Computed values

Task: estimate the r²SCAN+U result for the Ca$_2$TaMoO$_6$ (1 0 -1) surface [P2$_1$/m, monoclinic].
Answer: E$_{vac}$ − E$_{VBM}$ 3.2 eV

Task: estimate the r²SCAN result for the Sc$_2$TeSe$_2$ (0 1 1) surface [Immm, orthorhombic].
Answer: E$_{vac}$ − E$_{VBM}$ 5.8 eV

Task: estimate the r²SCAN result for the MgZrO$_3$ (0001) surface [R-3, rhombohedral].
Answer: E$_{vac}$ − E$_{VBM}$ 6.1 eV

Q: What does r²SCAN give for the BaGa$_2$Sb$_2$O$_7$ (0001) surface [R32, rhombohedral]?
A: The E$_{vac}$ − E$_{VBM}$ is 4.5 eV.

Task: estimate the r²SCAN result for the stillwellite-type PbBPO$_5$ (10-10) surface.
Answer: E$_{vac}$ − E$_{VBM}$ 7.6 eV

Q: What does r²SCAN give for the La$_7$Ta$_3$W$_4$O$_{30}$ (0 0 1) surface [P-1, triclinic]?
A: The E$_{vac}$ − E$_{VBM}$ is 7.2 eV.

Q: What does r²SCAN give for the LiBiF$_4$ (1 0 1) surface [I4$_1$/a, tetragonal]?
A: The E$_{vac}$ − E$_{VBM}$ is 7.9 eV.

Task: estimate the r²SCAN result for the YMg$_2$Cr$_3$S$_8$ (01-12) surface [R-3m, rhombohedral].
Answer: E$_{vac}$ − E$_{VBM}$ 5.8 eV

Task: estimate the r²SCAN result for the MgZnPtO$_4$ (1 0 1) surface [Imma, orthorhombic].
Answer: E$_{vac}$ − E$_{VBM}$ 3.8 eV

Q: What does r²SCAN+rVV10 give for the CsNO$_3$ (1 0 0) surface [Pmmn, orthorhombic]?
A: The E$_{vac}$ − E$_{VBM}$ is 5.5 eV.

Q: What does r²SCAN+rVV10 give for the (112) surface of MgCdTe2 [P-4m2]?
A: The E$_{vac}$ − E$_{VBM}$ is 5.8 eV.

Q: What does r²SCAN give for the LiCa$_2$CuN$_2$ (1 0 1) surface [P4$_2$/mnm, tetragonal]?
A: The E$_{vac}$ − E$_{VBM}$ is 2.6 eV.

Task: estimate the r²SCAN result for the Sr$_9$Pb$_3$O$_2$ (01-12) surface [P-3m1, trigonal].
Answer: E$_{vac}$ − E$_{VBM}$ 2.0 eV

Q: What does r²SCAN give for the wolframite InTaO$_4$ (0 1 0) surface [P2/c, monoclinic]?
A: The E$_{vac}$ − E$_{VBM}$ is 7.3 eV.

Q: What does r²SCAN give for the Ag$_2$CdGeTe$_4$ (0 0 1) surface [I-42m, tetragonal]?
A: The E$_{vac}$ − E$_{VBM}$ is 5.1 eV.

Q: What does r²SCAN give for the NaLaTa$_2$O$_7$ (0 0 1) surface [I-4m2, tetragonal]?
A: The E$_{vac}$ − E$_{VBM}$ is 4.5 eV.

Q: What does r²SCAN give for the Li$_3$PaO$_4$ (1 0 0) surface [I4/mmm, tetragonal]?
A: The E$_{vac}$ − E$_{VBM}$ is 4.4 eV.

Q: What does r²SCAN+rVV10 give for the Ca$_3$SbN (10-10) surface [P6$_3$/mmc, hexagonal]?
A: The E$_{vac}$ − E$_{VBM}$ is 3.7 eV.

Task: estimate the r²SCAN result for the (0001) surface of ilmenite AgSbO3 [R-3].
Answer: E$_{vac}$ − E$_{VBM}$ 5.6 eV

Q: What does r²SCAN+rVV10 give for the Sc$_2$(CN$_2$)$_3$ (01-12) surface [R-3c, rhombohedral]?
A: The E$_{vac}$ − E$_{VBM}$ is 6.6 eV.

Task: estimate the r²SCAN+rVV10 result for the ScAs$_3$S$_6$ (11-20) surface [R-3, rhombohedral].
Answer: E$_{vac}$ − E$_{VBM}$ 6.1 eV

Q: What does r²SCAN give for the Gd$_3$Si$_2$O$_8$Br (1 0 0) surface [Ima2, orthorhombic]?
A: The E$_{vac}$ − E$_{VBM}$ is 6.0 eV.

Task: estimate the r²SCAN result for the BeSiSbP (0 1 0) surface [Cc, monoclinic].
Answer: E$_{vac}$ − E$_{VBM}$ 5.2 eV

Task: estimate the r²SCAN+rVV10 result for the AgGa$_2$AsSe$_2$ (0 0 1) surface [I-4m2, tetragonal].
Answer: E$_{vac}$ − E$_{VBM}$ 5.0 eV